Computed values

* gas-phase ion-pair formation e⁻ + SiH(OMe) → Si(OMe)⁺ + H⁻ + e⁻: r²SCAN-D4//ωB97X-D3(BJ) (remark: not checked against measurements) 0 K thermochemical limit for the reaction 8.73 eV
* SiO2 (silicon dioxide) (space group P3121), α-quartz phase, strained along the (0001) normal, zero transverse strain: r2SCAN volume strain εV in tension at ε = 1.2% 1.2 %, volume strain εV in tension at ε = 3% 3.0 %, volume strain εV in tension at ε = 6% 6.0 %, volume strain εV in tension at ε = 9% 9.0 %, volume strain εV in tension at ε = 12% 12.0 %, volume strain εV in tension at ε = 13.5% 13.5 %
* magnesium-doped wurtzite ZnO (66.7% of cation sites), (0001) film, εxx = εyy = -2%, single SQS cell (Mg32Zn16O48): r²SCAN+rVV10 (remark: not checked against measurements) a 3.192 Å, c 5.218 Å
* freestanding (001)-oriented Hf0.5Zr0.5O2 thin film 8 cation layers thick, cut from the ferroelectric orthorhombic Pca2_1 phase, (1×2) slab polarized along c, alternating planes of hafnium and zirconium, 1 O²⁻ per 53 Å² cell taken from the negative face and placed on the positive face: one-shot HSE06 on r²SCAN+rVV10 orbitals and geometries (remark: not checked against measurements; the k-mesh can miss a band edge) ionization potential (IP) on the positive-polarization side 7.84 eV, ionization potential (IP) of the negative polar face 8.26 eV, electron affinity E_vac − EC on the side with positive bound polarization charge 3.11 eV, electron affinity χ of the negatively poled surface 3.53 eV, calculated energy gap (counting any surface states) 4.73 eV
* amorphous In-Ga oxide (In:Ga = 3:1), In atom (bonded to 4 O; to 5 O without the defect; 2.23 Å from the defect) at an O vacancy (charge 0; the missing O was bonded to 2 In and 1 Ga; nearest metals Ga at 1.6 Å, In at 2.0 Å, In at 2.2 Å, Ga at 3.0 Å and In at 3.5 Å): r2SCAN (remark: such values missed their lab check, which had only other elements; a learned potential made the glass) ¹¹⁵In NMR quadrupolar coupling parameter C_Q -218 MHz, EFG asymmetry parameter η 0.53
* gaseous MoCl5(SMe2), name: pentachloro(dimethyl sulfide)molybdenum: ωB97X-D3(BJ) zero-point vibrational energy (ZPVE) 2.334 eV
* tetragonal (P42/nmc) Hf0.5Zr0.5O2 with Y on 6.25% of the cation sites and compensating vacancies on 1.56% of the O sites, clamped to the polar phase's (001) plane at +2% biaxial strain, in its own lowest orientation, one quasi-random Hf15Zr15Y2O63 cell: r2SCAN (remark: the same calculation in r2SCAN+rVV10 missed its lab check; the tetragonal cell is distorted, and is tetragonal only on average) film energy relative to the polar orthorhombic phase (Pca2_1) film -31.3 meV per formula unit
* gaseous TiCl2(OMe)2, name: dichlorodimethoxotitanium: ωB97X-D3(BJ) zero-point vibrational energy (ZPVE) 2.369 eV
* gas-phase dissociative attachment (e + B(NH3) → NH3 + B⁻): PBE0-D3(BJ)//ωB97X-D3(BJ) (remark: not checked against measurements; the neutral has a lower form) 0 K thermochemical limit for the reaction 0.28 eV
* reaction GeHF2(g) + e⁻ → GeF2⁺(g) + H⁻(g) + e⁻: r²SCAN-D4//ωB97X-D3(BJ) (remark: not checked against measurements) 0 K thermochemical limit for the reaction 11.84 eV
* β-Ga2O3 (space group C2/m), F on O's site next to N on O's site, in its lowest form at each charge: DD-r²SCAN (remark: the pair may not be bound; not checked against measurements) minimum eigenvalue of the elastic dipole tensor P(q = +2), electron chemical potential at the VBM (positive for a defect that expands the host) -3.7 eV, second-largest principal value of the elastic dipole tensor Pij at q = +2 with the Fermi level at the valence band edge (positive sign for expansion) 8.2 eV, highest elastic dipole principal value for the defect with charge +2, Fermi level at the top of the valence band (expansion positive) 11.5 eV
* cubic gallium(III) phosphide, titanium in an interstitial position (Ti_i), μi = μi(pure element) for every species: r²SCAN with HSE06 band edges (remark: a lower state may be missing; not checked against measurements) defect formation enthalpy with the Fermi energy at midgap 1.79 eV, most stable charge state with the Fermi level at midgap 1 e